Calculated properties

Task: estimate the r²SCAN on r²SCAN+rVV10 geometries result for an Al atom (in CH6AlN2; bonded to N and C, and to 2 O of the surface) of the adsorbed product of the step O-AlMe2* + N2H4 → O-AlMe(NHNH2)* + CH4 (earlier: AlMe3 monomer binds at O-H and loses Me as CH4) on α-cristobalite SiO2(101) with 4.9 single silanols per nm² (coverage 0.61 per nm²) (remark: the product may have lower forms).
Answer: Bader atomic charge q(Al) in the electronic ground state 2.41 e, final-state Bader charge of Al, including the core-hole charge 2.71 e and screening electrons gained by the adsorbate with the core hole (Bader count, which overstates charge transfer) 0.26

Task: estimate the r²SCAN+rVV10//rev-vdW-DF2 result for SiHCl3 adsorbed on Ru/Si-terminated CsCl-type RuSi(110) precovered with 7.2 Cl per nm² (0.97 nm² cell) (remark: the same calculation in rev-vdW-DF2 missed its lab check on clean surfaces).
Answer: adsorbate binding energy (negative = attractive) -0.41 eV

Q: What does rev-vdW-DF2 give for the reaction Ni(dmap)2* → Ni(dmap)* + dmap* on Ni/Si-terminated NiSi(111) precovered with 13.0 Si per nm² (1.54 nm² cell, dmap: 1-dimethylamino-2-propoxide) (remark: this method missed its lab check on clean surfaces' barriers; the search may have missed a lower arrangement of the layer; the clean surface was searched harder than the layer; it binds differently on the clean surface; the clean surface's cell may differ in width)?
A: The transition-state destabilization relative to the clean surface, both energies referenced to the gas (positive = less stable) is 2.80 eV.

Task: estimate the rev-vdW-DF2 result for scission of surface-bound CH3CH into surface-bound CH3 and CH on the Al/Ru termination of RuAl(110) (remark: not checked against measurements).
Answer: reaction energy at infinite separation of the adsorbed species -0.26 eV

Q: What does r²SCAN+rVV10 give for a surface Si atom (bonded to 2 Si and 4 Ti, and to C of the adsorbate; 0.1 Å above the adsorbate-free surface's top heavy atom; one of 2 alike) beside intact adsorbed C2H2 on bare C54-TiSi2(001) (coverage 0.64 per nm²) (remark: the thin slab distorts; the surface is metastable, as it has a lower form)?
A: The lower end of the Si–Si bond-length range is 2.59 Å, the largest bond length d(Si–Si) is 2.60 Å, the d_min(Si–Ti) is 2.62 Å, the length of the longest silicon–titanium bond is 2.94 Å and the distance from surface Si to the bonded C atom of the adsorbate is 1.87 Å.

Task: estimate the binary-encounter-Bethe (BEB) theory on G0W0 levels//ωB97X-D3(BJ) result for gaseous InMe3(NH3) (name: amminetrimethylindium) (remark: this method missed its lab check).
Answer: peak total electron-impact ionisation cross-section 18.6 Å²

Q: What does PBEsol on HSE06 geometries give for Ti on Hf's site next to interstitial O in monoclinic HfO2 [P21/c] (charge +1, spin 1/2, about C1 symmetry, nucleus: Ti with 7 O at 1.88 to 2.28 Å, part of the defect, 2.96 Å from the atom with the most spin) (remark: transition-metal guests' couplings missed their lab check)?
A: The A_iso(⁴⁷Ti) is 0.32 MHz and the dipolar hyperfine constant T for ⁴⁷Ti (A∥ = a_iso + 2T) is 0.08 MHz.

Q: What does DFT (r2SCAN) give for Si_Ga–V_In in ZnGaInO4 [P2/m] (cation-ordered structure, In site coordinated by 6 O, average distance 2.19 Å, total magnetic moment 2 μB for q = +2 and 1 μB for q = +1) (remark: the same atoms are lower as another defect; one vibration describes it poorly; such barriers missed their lab check, and real ones can be far lower)?
A: The electron capture barrier Eb (classical, CCD, initial charge state q = +2) is 0.01 eV.